| compound | system | theory | remark | result |
|---|---|---|---|---|
| non-crystalline SiO2 bearing 4.1 fluorine atoms per nm² | etch step (*O)2SiF2 + HF(g) + HF(g) → (*O)SiF3 + *OH + HF(g) (HF breaking the Si-O back bond, with a second HF as the proton's relay; once the site has reacted with 1 HF), cleavage of the 1.60 Å bond of the Si initially coordinated by F at 1.56 and 1.57 Å and O at 1.60 and 1.60 Å, cell area 1.45 nm² | r2SCAN+rVV10 | this method missed its lab check on barriers; a higher saddle may lie on the way; one patch of a glass that a learned potential made; one site of one small amorphous model; the surface is metastable, as it has a lower form | activation energy from the adsorbed state 0.87 eV; ΔE‡ measured from the separated reactants -0.13 eV; activation energy of the reverse reaction starting from the adsorbed products 1.02 eV |
| OH- and H-passivated Si(100)-2×1 with one of each per dimer, lined up on opposite sides of the dimer row | reaction O-H* + O-AlMe(OiPr)* → (O)2Al(OiPr)* + CH4 (later ligand exchange; following O-H* + AlMe2(OiPr) → O-AlMe(OiPr)* + CH4; the grafted Al is bonded to one O and one OH of the surface), lateral cell size 1.18 nm² | RPBE//r2SCAN+rVV10 | r2SCAN+rVV10 missed its lab check on barriers | activation energy Ea 0.74 eV; reverse barrier, largest rise from a minimum to a saddle 1.49 eV |
| hydrogen-passivated Ge(100)-2×1 surface with one hydrogen atom on each dimer atom | etch step (*Ge)2Ge(OH)2 + H2O(g) + H2O(g) → (*Ge)Ge(OH)3 + *GeH + H2O(g) (H2O breaking the Ge-Ge back bond, with a second H2O as the proton's relay; once the site has reacted with 1 H2O), 1.28 nm² slab model | r2SCAN+rVV10 | this method missed its lab check on barriers | activation energy from the adsorbed state 2.22 eV; ΔE‡ measured from the separated reactants 1.13 eV; activation energy of the reverse reaction starting from the adsorbed products 1.33 eV |
| β-Si3N4(0001) with NH2 and NH coverages of 6.0 and 6.0 nm⁻² | etch step (*N)2(*NH)SiCl + H2O(g) → (*N)2(*NH)Si(OH) + HCl(g) (H2O replacing Cl), 1.50 nm² slab model | rev-vdW-DF2//r2SCAN+rVV10 | r2SCAN+rVV10 missed its lab check on barriers; the saddle may be that of another motion | activation energy from the adsorbed state 1.53 eV; ΔE‡ measured from the separated reactants 1.12 eV; activation energy of the reverse reaction starting from the adsorbed products 1.29 eV |
| hydroxylated α-Al2O3(0001) with 15.3 bridging OH per nm² | reaction O-H* + Al(iPr)3 → O-Al(iPr)2* + C3H8 (first ligand exchange), lateral cell size 1.37 nm² | RPBE//r2SCAN+rVV10 | r2SCAN+rVV10 missed its lab check on barriers; the saddle covers only part of the step | activation energy from the adsorbed state 0.72 eV; E(TS) − E(separated reactants) 1.30 eV; reverse barrier height measured from the adsorbed product state 2.62 eV; overall kinetic barrier (largest E_later − E_earlier over all pairs of states, counting desorption) 1.30 eV |
| fluorinated m-ZrO2(-111) with 18.0 F/nm² | ligand transfer F* + SnCl4 → Cl* + SnFCl3, which hands Cl to a top Zr atom (originally bonded to 5 F and 3 O), A = 1.33 nm² per surface cell | HSE06-D3(BJ)//r2SCAN+rVV10 | r2SCAN+rVV10 missed its lab check on barriers; a higher saddle may lie on the way; the saddle may be that of another motion; the starting site has a lower form; the surface is metastable, as it has a lower form | activation energy from the adsorbed state 0.73 eV; energy of the TS referenced to the separated reactants 0.03 eV; activation energy of the reverse reaction, measured from the adsorbed products 0.05 eV |